{"compound": "LaFePdSi2", "space_group": "I-4m2, no. 119", "method": "r2SCAN", "nearest neighbours (Fe–Si) [Å]": 2.45, "nearest neighbours (Pd–Si) [Å]": 2.45, "nearest neighbours (La–Si) [Å]": 3.23}